Computed values

| Formula | Space group | Case | Theory | Result |
|---|---|---|---|---|
| wurtzite SZn | No. 186 | +0.8% uniaxial strain along [0001] | PBEsol | ⟨ε$_⊥$⟩ -0.196 % |
| MgBe2P2 | P-3m1 | - | PBEsol | E$_{form}$ -0.50 eV/atom |
| CsCl-type AlCo | - | - | PBEsol | atomic volume 11.2 Å³ per atom |
| HfPdPb | F-43m | - | LDA | atomic volume 20.9 Å³ per atom |